SnCo4Mn4Ti4Ge3 [P-43m, No. 215] was studied in DFT-PBEsol, where its transverse speed of sound in a polycrystal equals 3.721 km/s and its elastic Debye temperature equals 535.1 K. Within DFT-PBEsol, neutral interstitial O (O_i) in ZnRh3 [I4/mmm, No. 139] (Zn-rich limit, 32-atom supercell) is found to have a formation energy of 1.4 eV. Within DFT-PBEsol, a neutral Au-site vacancy (VAu) in AuPd [C2/m, No. 12] (supercell size: 36 atoms) is found to have a density of states within about 0.4 eV of the Fermi level of 1.036 states/eV per atom. The (0001) surface of Rh7Ni2 [P-31m] (12.8 Å film) was studied in MACE-MPA-0 (machine-learned potential), where its surface energy equals 1.9 J/m².